First-principles data

[r²SCAN+rVV10 and r²SCAN] MoP2O8 [P21212]: piezoelectric stress coefficient e33 maximized over crystal orientation = 0.02 C/m2, maximum d33 over all directions = 1.1 pC/N, highest piezoelectric d constant for shear deformation = 5.5 pC/N, absolute hydrostatic piezoelectric constant dh = 0.0 pC/N, maximum longitudinal piezoelectric voltage coefficient = 20.8 mV m/N, (k_t²)_max = 0.0 %
[DFT (r2SCAN)] Ag4HgSi2S7 [Cc]: piezoelectric stress coefficient e33 maximized over crystal orientation = 0.80 C/m2, maximum d33 over all directions = 22.3 pC/N, highest piezoelectric d constant for shear deformation = 40.0 pC/N, absolute hydrostatic piezoelectric constant dh = 4.2 pC/N, maximum longitudinal piezoelectric voltage coefficient = 164 mV m/N, (k_t²)_max = 6.2 %
[DFT (r2SCAN)] SrAl2(PO4)2F2 [P212121]: piezoelectric stress coefficient e33 maximized over crystal orientation = 0.33 C/m2, maximum d33 over all directions = 3.8 pC/N, highest piezoelectric d constant for shear deformation = 19.4 pC/N, absolute hydrostatic piezoelectric constant dh = 0.0 pC/N, maximum longitudinal piezoelectric voltage coefficient = 51.9 mV m/N, (k_t²)_max = 0.6 %
[r²SCAN+rVV10 and r²SCAN] AuAsS [Pca21]: piezoelectric stress coefficient e33 maximized over crystal orientation = 0.32 C/m2, maximum d33 over all directions = 3.5 pC/N, highest piezoelectric d constant for shear deformation = 8.4 pC/N, absolute hydrostatic piezoelectric constant dh = 2.5 pC/N, maximum longitudinal piezoelectric voltage coefficient = 25.5 mV m/N, (k_t²)_max = 0.4 %
[DFT (r2SCAN)] InGaN2 [I-42d]: piezoelectric stress coefficient e33 maximized over crystal orientation = 0.62 C/m2, maximum d33 over all directions = 2.7 pC/N, highest piezoelectric d constant for shear deformation = 5.2 pC/N, absolute hydrostatic piezoelectric constant dh = 0.0 pC/N, maximum longitudinal piezoelectric voltage coefficient = 24.7 mV m/N, (k_t²)_max = 1.1 %
[DFT (r2SCAN)] ordered Hg0.5Zn0.5S [Pmn21]: piezoelectric stress coefficient e33 maximized over crystal orientation = 0.47 C/m2, maximum d33 over all directions = 7.0 pC/N, highest piezoelectric d constant for shear deformation = 15.8 pC/N, absolute hydrostatic piezoelectric constant dh = 0.4 pC/N, maximum longitudinal piezoelectric voltage coefficient = 55.1 mV m/N, (k_t²)_max = 1.6 %
[DFT (r2SCAN)] ordered Sr0.5Ca0.5O2 [C2]: piezoelectric stress coefficient e33 maximized over crystal orientation = 0.12 C/m2, maximum d33 over all directions = 1.1 pC/N, highest piezoelectric d constant for shear deformation = 2.0 pC/N, absolute hydrostatic piezoelectric constant dh = 1.0 pC/N, maximum longitudinal piezoelectric voltage coefficient = 15.0 mV m/N, (k_t²)_max = 0.1 %
[DFT (r2SCAN)] Cu4TiTe4 [I-42m]: piezoelectric stress coefficient e33 maximized over crystal orientation = 0.11 C/m2, maximum d33 over all directions = 1.6 pC/N, highest piezoelectric d constant for shear deformation = 3.6 pC/N, absolute hydrostatic piezoelectric constant dh = 0.0 pC/N, maximum longitudinal piezoelectric voltage coefficient = 14.4 mV m/N, (k_t²)_max = 0.1 %
[r²SCAN+rVV10 and r²SCAN] ZnMoTeO6 [P21212]: piezoelectric stress coefficient e33 maximized over crystal orientation = 0.07 C/m2, maximum d33 over all directions = 1.3 pC/N, highest piezoelectric d constant for shear deformation = 5.6 pC/N, absolute hydrostatic piezoelectric constant dh = 0.0 pC/N, maximum longitudinal piezoelectric voltage coefficient = 9.5 mV m/N, (k_t²)_max = 0.0 %
[DFT (r2SCAN)] NbO2F [Cc]: piezoelectric stress coefficient e33 maximized over crystal orientation = 4.33 C/m2, maximum longitudinal piezoelectric voltage coefficient = 92.6 mV m/N, (k_t²)_max = 34.7 %, square of the largest thickness-shear coupling factor k = 22.9 %, highest transverse thin-film piezoelectric coefficient e31,f = 1.59 C/m2, (e31,f²/ε)_max = 6.1 GPa
[r²SCAN+U and HSE06] CeZrF7 [P21]: piezoelectric stress coefficient e33 maximized over crystal orientation = 0.23 C/m2, maximum d33 over all directions = 7.5 pC/N, highest piezoelectric d constant for shear deformation = 8.5 pC/N, absolute hydrostatic piezoelectric constant dh = 4.1 pC/N, maximum longitudinal piezoelectric voltage coefficient = 92.4 mV m/N, (k_t²)_max = 1.1 %
[DFT (r2SCAN)] MgZn2BeO4 [I-42m]: piezoelectric stress coefficient e33 maximized over crystal orientation = 0.84 C/m2, maximum d33 over all directions = 4.6 pC/N, highest piezoelectric d constant for shear deformation = 10.5 pC/N, absolute hydrostatic piezoelectric constant dh = 0.0 pC/N, maximum longitudinal piezoelectric voltage coefficient = 61.9 mV m/N, (k_t²)_max = 3.5 %